Compound & Symmetry & System & Theory & Remark & Result \\
\hline
orthorhombic ordered In$_{0.2}$Ga$_{0.8}$P (100) & Imm2, orthorhombic & 7.9 Å thick & PET-OMAD-S (machine-learned potential) & - & surface energy 0.81 J/m² \\
monoclinic AuAsP$_2$Se$_7$ & C2, monoclinic & - & PBE+D3(BJ) & - & mean electron mass 0.39 electron masses \\
ZrTiO4 & Pmc21 & - & DFT-PBE & - & lattice constant a 3.902 Å; lattice constant b 9.436 Å; lattice constant c 6.199 Å \\
NbVO5 & P1 & neutral V-on-Nb antisite, 28-atom cell & DFT-PBE & - & mean outward shift of the defect site's first shell of neighbours -0.104 Å; largest shift of a host atom 0.159 Å \\
w-BN & P6$_3$mc, hexagonal & Ti replacing B, site fraction 1/24 & HSEsol & doubtful & net spin moment of the cell 1 μB \\
monoclinic ordered GeS$_{0.5}$Te$_{0.125}$Se$_{0.375}$ & Cm, monoclinic & - & DFT (LDA) & - & mean electron mass 0.22 electron masses \\
wurtzite AlP (10$\bar{1}$0) & P6$_3$mc, hexagonal & 6.7 Å thick & DFT-r2SCAN & doubtful: it includes the strain energy of another functional's geometry & surface energy 0.90 J/m² \\
tetragonal ordered Sn$_{0.0625}$Ge$_{0.0625}$Si$_{0.875}$ & P$\bar{4}$m2, tetragonal & neutral vacant Si site (site 1 of 4), 64-atom simulation cell & DFT-PBE & - & calculated gap between filled and empty levels 0.000 eV \\
rhombohedral YScAl$_2$O$_6$ & R32, rhombohedral & - & DFT-r2SCAN & - & mean electron mass 4.75 electron masses \\
MgSn4GeO6 & Pmm2 & F substituting for O (next to 2 Mg), 1 in 12 & DFT-r2SCAN & doubtful: it includes the strain energy of another functional's geometry & substitution energy -0.69 eV \\
monoclinic ordered ReNi$_2$Ga$_{0.5}$Al$_{0.5}$ (100) & C2/m, monoclinic & 10.6 Å thick & DFT-PBEsol & - & mean distance to the nearest neighbour 2.430 Å; distance between the film's outermost nuclei 10.04 Å; shortest distance between two atoms 2.351 Å \\
trigonal PdTe$_2$ (10$\bar{1}$0) & P$\bar{3}$m1, trigonal & 7.0 Å thick & DFT-PBEsol & - & work function 4.82 eV \\
trigonal PbSiC$_2$ (11$\bar{2}$0) & P3m1, trigonal & 5.1 Å thick & DFT (LDA) & - & surface energy 1.07 J/m² \\
tetragonal IrRhAl$_4$ & I4/mmm, tetragonal & Ni replacing Rh, site fraction 1/4 & PBE+rVV10L & doubtful: it includes the strain energy of another functional's geometry & substitution energy 0.93 eV \\
wurtzite AlN & P63mc & (10-10) surface, 5.4 Å film & DFT-PBE & - & mean distance to the nearest neighbour 1.802 Å; distance between the film's outermost nuclei 3.518 Å; shortest distance between two atoms 1.780 Å \\
rhombohedral CuCrS$_2$ (11$\bar{2}$0) & R3m, rhombohedral & 3.5 Å thick & SCAN & - & largest spin moment on one atom 3.096 μB \\